Computed values

cubic O₃Sc₂, interstitial H atom neighboring a Zr-on-Sc substitution, ground-state structure at each charge state q by r²SCAN (remark: the pair may not be bound; not checked against measurements) → relaxation volume (charge -2, Fermi level at the valence band top) 10.1 Å³, relaxation volume (charge -2, Fermi level at the conduction band bottom) 7.5 Å³, slope of the formation energy with tensile biaxial strain in the (001) plane (charge -2, Fermi level at the valence band top, minimum over orientations) -132 meV/%, slope of the formation energy with tensile biaxial strain in the (001) plane (charge -2, Fermi level at the valence band top, maximum over orientations) -123 meV/%, slope of the formation energy with tensile strain under uniaxial stress along [110] (charge -2, Fermi level at the valence band top, minimum over orientations) -69 meV/%, slope of the formation energy with tensile strain under uniaxial stress along [110] (charge -2, Fermi level at the valence band top, maximum over orientations) -24 meV/%